DFT (r2SCAN) run on ZrRhAs (F-43m), neutral As vacancy, 24-atom cell, from the pure elements finished: ΔE_f = 4.89 eV
DFT (r2SCAN) run on MoCr (Pm-3m), (110) surface, 8.4 Å film finished: work function φ = 4.70 eV
hybrid DFT (HSE06) run on triclinic CsRbHg3Sn2S8 (P1, No. 1) (remark: doubtful: it relaxed to a cell whose proportions differ from the given one's by over 8%) finished: G_VRH = 3.60 GPa, isotropic Young's modulus in the Voigt–Reuss–Hill (VRH) scheme = 9.03 GPa, mixing energy relative to Cs2Hg3Sn2S8 and Rb2Hg3Sn2S8 in the P-1 structure = 0.515 meV per atom, Poisson's ratio (Voigt–Reuss–Hill average) = 0.253, longitudinal wave velocity of the polycrystalline aggregate = 1.552 km s⁻¹, polycrystalline shear wave velocity = 0.892 km s⁻¹
DFT (r2SCAN) run on monoclinic Pd5Zn6 (C2/m, No. 12) finished: electronic DOS in a window of about ±0.4 eV centered on the Fermi energy = 0.293 states/eV per atom
DFT-LDA run on orthorhombic PbInGaO4 (Imma, No. 74) (remark: doubtful: it includes the strain energy of another functional's geometry) finished: mixing energy relative to PbIn2O4 and PbGa2O4 in the Fd-3m structure = -20.00 meV per atom
MACE-MPA-0 (machine-learned potential) run on SrSeO4 (P21/c), (001) surface, 3.5 Å film finished: surface energy σ = 0.39 J/m2
r²SCAN+D3(BJ) run on monoclinic magnesium tungstate (C2/c, No. 15), two-dimensional (2D) nanosheet, 1 layer finished: effective mass of electrons = 3.11 m₀
r²SCAN+D3(BJ)-ATM+SOC run on Ag2Cu (P3m1), Pt substituting for Ag (site 6 of 6), 1 in 24 finished: energy of substitution = -0.40 eV
hybrid DFT (HSE06) run on Mg3BN3 (P4/mmm), (110) surface, 6.5 Å film finished: calculated band gap E_g = 1.65 eV
vdW-DF run on cubic TiFe2Rh (F-43m, No. 216), (110) surface, 8.3 Å film (remark: doubtful) finished: electronic DOS in a window of about ±0.2 eV centered on the Fermi energy = 0.742 states/eV per atom, spin polarization ratio near the Fermi energy = -40.10 %, highest spin moment of any atom = 2.819 μ_B
DFT-LDA run on monoclinic lead dioxide (C2/m, No. 12), (001) surface, 8.4 Å film finished: ionisation energy = 7.72 eV
PET-OMat-S (machine-learned potential) run on monoclinic Pd8InAl2 (C2/m, No. 12) finished: volume per atom = 15.5 Å3/atom